Simulation summary

compound; space group; case; functional; remark; result
Sc2SbS(11-20) surface; R3m; slab thickness = 7.4 Å; mBEEF; doubtful: it includes the strain energy of another functional's geometry; surface energy σ 0.9 J/m2
Sr7Ag3; P63mc; Li dopant on an Ag site, 8.33% Li doping; r2SCAN; -; "cell parameter a 11.34 Å; cell length c 7.374 Å; avg. dopant–NN distance (6 neighbors) 3.474 Å; change in cell volume per atom 1.161 %"
Be3HgTe2S2; Cmm2; -; r2SCAN; -; "reciprocal of the direction-averaged inverse hole effective mass 0.265 m_e; Hill-averaged shear modulus GH 32.33 GPa; VRH-averaged elastic modulus E 83.16 GPa; enthalpy of mixing ΔH_mix from the P-43m end members Be3HgTe4 and Be3HgS4 78.84 meV atom⁻¹; Poisson's ratio (Hill) 0.286; aggregate compressional wave velocity VP 4.478 km/s"
Y4InGa3Al8; I4/mmm; -; HSE06; -; E_f -0.5 eV/atom
Mo6SnPb; Pm-3; -; r2SCAN; -; cell volume per atom 17 Å³ per atom
Co3CuS8; R-3; Sn substituting for Co, 1 in 6; HISS; -; "cell spin magnetic moment 5 μB; maximum site-projected spin moment 1.702 μB"
ScTiPd3Au4; Cm; -; HSE06; -; cell volume per atom 16 Å³ per atom
BaCa2LaCu; P4/mmm; neutral Ba monovacancy, 30 atoms per supercell; HISS; -; mean density of states in a window of roughly ±0.4 eV centred on EF 0.852 states/eV per atom